Calculated properties

crystal  space group  system  functional  remark  result
wurtzite BeO  -  point defect F(O), net spin moment: 0 μB for charge -1, 1 μB for charge -2  r2SCAN meta-GGA  one charge is never the lowest (negative U); one charge would lose its carrier to a band; this method missed its lab check  double acceptor level (2-/1-) above Ev 8.58 eV; double acceptor level (2-/1-) below Ec -0.02 eV
monoclinic ZrO2  -  Al(Zr)-Ta(Zr) pair, ground-state configuration in each charge state  HSE06 hybrid DFT  its two charges lie on unlike sites or axes; not checked against measurements  acceptor level (1-/0) above Ev 4.84 eV; pressure coefficient of ε(0/-1) − EV 11 meV/GPa; pressure coefficient of the depth of the (0/-1) charge transition level below the conduction band edge -14 meV/GPa
hexagonal La2O3  P-3m1  point defect Ge(La), spin state with total moment 1 μB for defect charge 0 and 0 μB for defect charge -1, metastable form of the defect at charge 0  HSE06 hybrid DFT  one charge is never the lowest (negative U)  acceptor level (1-/0) above Ev 2.38 eV; acceptor level (1-/0) below Ec 2.85 eV
ordered Sc0.125Al0.875N  Cm  point defect Cd(Al), ordered alloy, Wyckoff position 2a, coordinated by 4 N at an average distance of 1.91 Å  G₀W₀@r2SCAN + r2SCAN relaxation energies  the host's gap may be too narrow; not converged with the cell's size; not checked against measurements  acceptor level (1-/0) above Ev 1.14 eV